Computed values

According to DFT (r2SCAN), Y2SiTe (R-3m) has a theoretical bandgap of 0.00 eV.

At the hybrid DFT (HSE06) level, ordered MgTe0.5Se0.5 (R3m) shows a theoretical bandgap of 2.61 eV.

At the hybrid DFT (HSE06) level, Pt2KSe3 (R-3m) shows a theoretical bandgap of 1.57 eV.

According to DFT (r2SCAN), Cu3AsSe2S2 (Pmn21) has a theoretical bandgap of 0.00 eV.

At the HSE06+D3 level, Ge2Te3 (R-3) shows a theoretical bandgap of 1.13 eV.

According to hybrid DFT (HSE06), In8Se (I4/mmm) has a theoretical bandgap of 0.00 eV.

According to hybrid DFT (HSE06), Mg2ZnO3 (P-3m1) has a theoretical bandgap of 4.97 eV.

At the hybrid DFT (HSE06) level, BaSi6ON8 (Imm2) shows a theoretical bandgap of 5.65 eV.

According to evGW0, GaInMgS4 (I-4) has a theoretical bandgap of 4.08 eV.

According to hybrid DFT (HSE06), ordered Mg0.75Zn0.25Se (Pmn21) has a theoretical bandgap of 3.34 eV.

At the hybrid DFT (HSE06) level, chalcopyrite ZnSiP2 shows a theoretical bandgap of 2.00 eV. In the lab, ZnSiP2 (I-42d) shows a band gap of 2.07 eV (chalcopyrite).

According to hybrid DFT (HSE06), antifluorite K2O (Fm-3m) has a theoretical bandgap of 3.23 eV.

At the hybrid DFT (HSE06) level, SrCaGa4O8 (P21) shows a theoretical bandgap of 4.72 eV.

According to hybrid DFT (HSE06), Bi3AsSe3 (R3m) has a theoretical bandgap of 0.06 eV.

At the hybrid DFT (HSE06) level, ZnBa2F6 (I4/mmm) shows a theoretical bandgap of 7.34 eV.

At the hybrid DFT (HSE06) level, rock-salt HgS (Fm-3m) shows a theoretical bandgap of 0.00 eV. Measurements on HgS (trigonal) find a band gap of 2.0 eV (approximate value).

According to r²SCANh, SnMoO2 (C2/m) has a theoretical bandgap of 0.00 eV.

At the hybrid DFT (HSE06) level, GaAg2BO4 (I-4) shows a theoretical bandgap of 2.07 eV.

According to DD-RSH-CAM with spin-orbit coupling, RbMoSbO6 (Ima2) has a theoretical bandgap of 5.39 eV.

According to hybrid DFT (HSE06), ordered ZnSn0.5Si0.5P2 (I-4) has a theoretical bandgap of 1.95 eV.

At the HSEsol level, SnZrTe4 (Cmc21) shows a theoretical bandgap of 0.57 eV.

At the hybrid DFT (HSE06) level, InYTe3 (Ama2) shows a theoretical bandgap of 1.43 eV.

At the r²SCAN+U level, WMn2Ca3O9 (P21/c) shows a theoretical bandgap of 0.00 eV.

At the hybrid DFT (HSE06) level, In2C3N6 (R-3c) shows a theoretical bandgap of 3.37 eV.

According to hybrid DFT (HSE06), Ta3LiO8 (C2/c) has a theoretical bandgap of 5.01 eV.

At the hybrid DFT (HSE06) level, ordered Mg0.25Cd0.75Te (Amm2) shows a theoretical bandgap of 1.91 eV.

According to hybrid DFT (HSE06), V2MnO5 (Cmcm) has a theoretical bandgap of 1.73 eV.

According to hybrid DFT (HSE06), Mg2Ge3O8 (C2/m) has a theoretical bandgap of 5.32 eV.

At the r²SCAN+rVV10 level, Bi3CuZr5 (P63/mcm) shows a theoretical bandgap of 0.00 eV.

At the hybrid DFT (HSE06) level, ScCuSe2 (C2/m) shows a theoretical bandgap of 1.54 eV.

At the hybrid DFT (HSE06) level, TiGa4O8 (C2/m) shows a theoretical bandgap of 4.26 eV.

At the hybrid DFT (HSE06) level, HgAg2SiTe4 (I-42m) shows a theoretical bandgap of 0.67 eV.